{"compound": "CH3Br adsorbed on the N-terminated (10-11) surface of ε-TaN", "method": "rev-vdW-DF2", "shortest bond from adsorbate Br to surface Ta [Å]": 2.63, "C-H bond length within the adsorbate [Å]": 1.09, "C-Br bond length within the adsorbate [Å]": 2.09}